PET-OMat-S (machine-learned potential) gives tetragonal ordered Ta0.5Nb0.5CoAl2 (P-4m2, #115) a lowest zone-center optical phonon frequency (negative if imaginary) of 97.05 cm⁻¹. MACE-MPA-0 (machine-learned potential) predicts that orthorhombic FeRu3 (Pmm2, #25) has a ΔEf of 0.07 eV atom⁻¹. PET-OMAD-S (machine-learned potential) predicts that InAl2As2Sb (Cm) has a ΔEf of -0.25 eV atom⁻¹. DFT-HSE06 gives tetragonal AlGeO6Ta (P4_2nm, #102) (uniaxially strained by +1% along [001]) an a-axis length of 4.503 angstrom, a unit-cell edge length c of 8.856 angstrom, a calculated density of 6.965 g/cc, a mean nearest-neighbour (NN) spacing of 1.905 angstrom, a min. Ge–1NN distance of 1.886 angstrom and a maximum first-shell Ge–neighbour separation r_max of 1.906 angstrom. DFT-PBEsol gives hexagonal GaSnTi4 (P-6m2, #187) an average DOS within approximately ±0.2 eV of the Fermi level of 1.018 states/eV per atom. DFT-HSE06 gives orthorhombic InMoN2 (Pmm2, #25) an average DOS within approximately ±0.2 eV of the Fermi level of 0.305 states/eV per atom and an average Fermi velocity of 5.953 10⁵ m/s. PBEsol+DMFT predicts that tetragonal GeLaMn (P4/nmm, #129) (uniaxially strained by -1% along [001]) has a largest lasting magnetic moment of any d shell in the paramagnetic regime of 2.531 Bohr magnetons and a highest instantaneous on-site magnetic moment of the d electrons of 2.996 Bohr magnetons. DFT-HSE06 gives orthorhombic Au2GeO4Sr (I222, #23) (uniaxially strained by -1% along [010]) a calculated energy gap of 1.42 eV. PBE0 predicts that tetragonal Al2SSe2 (I4_1md, #109) has a calculated energy gap of 4.29 eV. rev-vdW-DF2 predicts that HfZr3S3Se5 (Cm) (+1.5% shear strain between [010] and [100]) has a strain-induced change in total energy of 0.205 meV/atom and a σ_shear of 0.183 GPa. rev-vdW-DF2 predicts that rhombohedral Ni2SSe2 (R-3m, #166) (under 1.5 GPa) has a volume of 15.7 Å³ per atom. DFT-PBEsol gives WCuAl (Imma) a ΔEf of -0.10 eV atom⁻¹. DFT-r2SCAN predicts that orthorhombic BiCu3In2 (Amm2, #38) (under 5 GPa) has a maximum first-shell Bi–neighbour separation r_max of 2.996 angstrom and a relative volume change of -6.979 %. optB88-vdW gives rhombohedral AlInO3 (R3c, #161) ((0001) in-plane biaxial strain of -1.5%, no out-of-plane cell relaxation) a direction-averaged hole mass mh (harmonic mean) of 2.290 m0. rev-vdW-DF2 gives trigonal Br2Cl4Ti3 (P3m1, #156) a volume of 20.7 Å³ per atom. DFT-r2SCAN predicts that tetragonal Cu2Fe4TaTi5 (I4/mmm, #139) has a ΔEf of -0.12 eV atom⁻¹. r2SCAN+D3(BJ) gives orthorhombic ordered W0.75Mo0.25Se1.5Te0.5 (Pmm2, #25) (strained +4.5% in shear between [010] and [001]) a mean nearest-neighbour (NN) spacing of 2.559 angstrom, a min. Se–1NN distance of 2.519 angstrom and a maximum first-shell Se–neighbour separation r_max of 2.549 angstrom. DFT-r2SCAN gives triclinic ordered KSbS0.5Se1.5 (P1, #1) (under 4 GPa) (remark: doubtful) an electron band mass of 0.30 m0. DFT-PBEsol gives tetragonal ordered Mg0.5Cd0.5CoNiIn (P-4m2, #115) an average DOS within approximately ±0.2 eV of the Fermi level of 0.639 states/eV per atom, a DOS spin polarization near EF of 7.47 %, a largest local magnetic moment (spin contribution) of 0.451 Bohr magnetons, a magnetocrystalline anisotropy energy (positive for an easy axis) of -0.006 meV/atom, a magneto-crystalline anisotropy energy (MAE) per volume (positive values favour an easy axis) of -0.066 MJ/m³ and a M_orb for the most magnetic atomic species of 0.044 Bohr magnetons. DFT-PBEsol predicts that tetragonal HfN4Zr4 (I4/m, #87) has a ΔEf of -1.79 eV atom⁻¹. AM05 predicts that tetragonal Cl4K2Ni (I4/mmm, #139) (remark: doubtful) has a volume of 25.0 Å³ per atom. optB88-vdW gives tetragonal GaLaNPt (P4/nmm, #129) (uniaxially strained by +1.2% along [100]) an average DOS within approximately ±0.2 eV of the Fermi level of 0.328 states/eV per atom. r2SCAN+SOC gives tetragonal BiErZr (P4/nmm, #129) (under 1.5 GPa) (remark: doubtful) an average DOS within approximately ±0.2 eV of the Fermi level of 1.425 states/eV per atom. DFT-PBEsol gives trigonal Ge8PbSi3 (P3m1, #156) a ΔEf of 0.12 eV atom⁻¹.